Formula & Space group & Case & Method & Remark & Energy of formation [eV] \\
\hline
Hf5Co2Au & I4/mcm & neutral point defect Au_{Co}, 32-atom cell, from the pure elements & GGA-PBEsol & - & 0.11 \\
La4PtSeS2 & P2/m & neutral point defect V_{La} (next to 1 Pt, 3 S and 2 Se), 32-atom cell, from the pure elements & r²SCAN+D3(BJ)+SOC & doubtful: it includes the strain energy of another functional's geometry & 3.21 \\
CoPtNi2 & P4/mmm & neutral point defect V_{Ni}, 32-atom cell, from the pure elements & SevenNet-0 (machine-learned potential) & - & 1.01 \\
Pt5S5Se3Te2 & P3m1 & neutral point defect Se_{Te} (site 2 of 2), 45-atom cell, from the pure elements & rVV10 & - & -0.21 \\
YBiO2I2 & P4mm & neutral point defect Bi_{i}, 24-atom cell, from the pure elements & optB86b-vdW & doubtful: it includes the strain energy of another functional's geometry & 4.45 \\
ordered Ga0.5Al0.5Sb & P-4m2 & neutral point defect V_{Sb} (next to 2 Al and 2 Ga), 48-atom cell, from the pure elements & HSE & doubtful: it includes the strain energy of another functional's geometry & 3.73 \\
TaNb6In & Pm-3 & neutral point defect N_{i}, 32-atom cell, from the pure elements & r²SCAN & - & -1.40 \\
Ga2AlN2As & Pm & neutral As interstitial, 24-atom cell, from the pure elements & HSE & doubtful: it includes the strain energy of another functional's geometry & 5.18 \\
RuAgO3 & Pmmm & neutral point defect V_{Ag}, 30-atom cell, from the pure elements & HSE & doubtful: it includes the strain energy of another functional's geometry & 0.83 \\
CdZn2STe2 & I-4m2 & neutral point defect V_{Te}, 30-atom cell, from the pure elements & r²SCAN+D3(BJ)-ATM & doubtful: it includes the strain energy of another functional's geometry & 2.40 \\
Sr2Ir3AgGe4 & C222 & neutral point defect V_{Ge} (site 1 of 3), 30-atom cell, from the pure elements & HSE & doubtful: it includes the strain energy of another functional's geometry & 2.19 \\
SrNiGa3 & I4mm & neutral B interstitial, 25-atom cell, from the pure elements & HSE & doubtful: it includes the strain energy of another functional's geometry & 1.44 \\